Calculated properties

- ordered Hf0.25Zr0.75O2 in P-42m, neutral Zr monovacancy (V_Zr) (site 1 of 2), 24-atom cell, chemical potentials of the pure elements: AM05 (remark: doubtful: it includes the strain energy of another functional's geometry) formation energy E_f 16.4 eV
- zincblende aluminum arsenide in F-43m, neutral Al monovacancy (V_Al), in the aluminum-rich limit, using a cell of 32 atoms: PBE+D3(BJ) (remark: doubtful: it includes the strain energy of another functional's geometry) formation energy E_f 4.2 eV
- Ni2B (dinickel boride) in I4/mcm, neutral B monovacancy (V_B), in the nickel-rich limit, using a cell of 24 atoms: DFT (r2SCAN) (remark: doubtful: it includes the strain energy of another functional's geometry) formation energy E_f 0.6 eV
- ordered Ge0.5Si0.5O2 in Pc, neutral Ge antisite on the Si site (Ge_Si), 24-atom cell, chemical potentials of the pure elements: DFT (r2SCAN) (remark: doubtful: it includes the strain energy of another functional's geometry) formation energy E_f 3.6 eV
- Mg7La in P4/mmm, neutral Mg self-interstitial (Mg_i), +2% biaxial (001) strain, 64-atom supercell, La-rich conditions: DFT (PBE) (remark: doubtful: it includes the strain energy of another functional's geometry) formation energy E_f 2.3 eV
- FeB-type lanthanum monosilicide in Pnma, neutral Si monovacancy (V_Si), in the silicon-rich limit, using a cell of 32 atoms: DFT-LDA (remark: doubtful: it includes the strain energy of another functional's geometry) formation energy E_f 2.4 eV
- Al5InN6 in P2/m, neutral Al vacancy (site 3 of 3), 24-atom cell, from the pure elements: LAK (remark: doubtful: it includes the strain energy of another functional's geometry) formation energy E_f 7.9 eV
- AlBN2 in P3m1, neutral O interstitial (O_i), 36-atom supercell at -1.6% equibiaxial strain parallel to (0001), pure elements as reservoirs: PBEsol+D3 (remark: doubtful: it includes the strain energy of another functional's geometry) formation energy E_f -0.4 eV
- HfSnSSe3 in P3m1, neutral Se monovacancy (V_Se) (site 2 of 3), 24-atom cell, chemical potentials of the pure elements: r2SCAN+D3(BJ) formation energy E_f 1.7 eV
- AlGaO3 in R3c, neutral Ga-on-Al antisite, 40-atom cell, from the pure elements: DFT-LDA formation energy E_f 3.2 eV
- ordered GaSe0.5S0.5, neutral Ga antisite on the Se site (Ga_Se) in a sheet, 36-atom cell, chemical potentials of the pure elements: DFT (PBE) formation energy E_f 3.2 eV
- In2Al2P3As in R3m, neutral In monovacancy (V_In) (next to 4 P), 32-atom cell, chemical potentials of the pure elements: DFT (PBE) (remark: doubtful) formation energy E_f 3.9 eV
- CuO (cupric oxide) in P42/mmc, neutral Cu monovacancy (V_Cu), in the copper-rich limit, using a cell of 32 atoms: PET-MAD-S 1.6 (machine-learned potential) formation energy E_f 1.5 eV
- ordered Sn0.5Si0.5C in P63mc, neutral Si antisite on the Sn site (Si_Sn), 32-atom cell, chemical potentials of the pure elements: PET-OMat-S (machine-learned potential) formation energy E_f -2.2 eV
- TaNbO5 in Pmm2, neutral Nb monovacancy (V_Nb), 28-atom cell, chemical potentials of the pure elements: DFT (PBEsol) (remark: doubtful: it includes the strain energy of another functional's geometry) formation energy E_f 12.7 eV
- SiC (silicon carbide) in Imm2, neutral C monovacancy (V_C), -3% biaxial (110) strain, 32-atom supercell, C-rich conditions: DFT (PBEsol) formation energy E_f 4.1 eV